compound & method & remark & activation barrier from the adsorbed reactant [eV] \\
\hline
Al(N(CH$_{3}$)$_{2}$)2 → Al(N(CH$_{3}$)$_{2}$) + N(CH$_{3}$)$_{2}$ (all species adsorbed, IrAl(110), Al/Ir termination) & rev-vdW-DF2 & this method missed its lab check & 0.99 \\